Crystal  Space group  experiment  Theory  Shear modulus [GPa]  Young's modulus [GPa]  Poisson ratio  Density [g/cm³]  Hydrostatic bulk modulus [GPa]  Universal anisotropy index
hexagonal CuSm3SiS7  P63  density = 5.143 g/cm³ (hexagonal, calculated from X-ray cell)  r2SCAN  39.2  100  0.27  5.06  73.9  0.11
tetragonal SnSc2O2  I4/mmm  -  r2SCAN  32.9  86.8  0.32  4.68  78.1  4.7
tetragonal Zn3Pt4Sr2Ge  P-4m2  -  r2SCAN  23.2  64.6  0.40  10.4  101  1.3
orthorhombic thallium monoiodide  -  density = 7.1 g/cm³ (298 K), bulk modulus = 17.1 GPa  r2SCAN+rVV10  8.5  22.1  0.31  7.20  18.9  2.9
CaMn6SiO12  I41/acd  density = 4.65 g/cm³ (neltnerite, X-ray cell)  r2SCAN+U  62.7  169  0.34  4.59  180  0.43
rhombohedral InCuRhSr  R3m  -  r2SCAN  22.4  59.6  0.33  6.52  54.1  1.7
tetragonal Cu3Hf5  P4/mmm  -  r2SCAN  55.4  145  0.31  12.4  126  0.33
tetragonal CrW6Ti  P4/mmm  -  r2SCAN  125  326  0.31  16.3  283  0.07
MgAg4Au4  I4/mmm  -  r2SCAN  28.3  78.7  0.39  13.2  117  0.95
tetragonal Al6AuNiY2  P4mm  -  r2SCAN  48.7  125  0.29  5.32  98.6  0.24
orthorhombic BiOF (bismuthyl fluoride)  Pbcm  BiOF (zavaritskite, P4/nmm): density = 9.21 g/cm³ (calculated from X-ray cell)  r2SCAN  30.6  78.5  0.28  9.16  60.1  1.2
CaTiTaIr2  I-4m2  -  r2SCAN  47.5  129  0.36  10.9  153  0.31
AgC3N2H6S  P-1  -  r2SCAN+rVV10  7.6  19.9  0.31  2.54  16.5  2.2
hexagonal Al3PtLa2  P63/mmc  -  r2SCAN  43.4  111  0.28  7.19  83.0  0.26
tetragonal Pt2RhMg  P4/mmm  -  r2SCAN  91.1  238  0.31  14.5  204  0.60
BaPdGe2  R-3m  -  r2SCAN  22.7  61.1  0.35  6.75  65.9  7.3